Calculated properties

At the rigid-ion Morse (force field) level, tetragonal TiSiO4 (I-4m2) shows an enthalpy of mixing ΔH_mix from the I41/amd end members TiO2 and SiO2 of 53.87 meV/atom.